crystal	case	theory	shortest adsorbate-to-substrate O–Ir bond distance [angstrom]	shortest adsorbate-to-substrate C–Ir bond distance [angstrom]	longest O-C bond length in the adsorbate [angstrom]	longest C-C bond length in the adsorbate [angstrom]	longest C-F bond length in the adsorbate [angstrom]
hfac adsorbed on Ir(111)	hfac: hexafluoroacetylacetonate	rev-vdW-DF2	2.04	2.09	1.43	1.54	1.36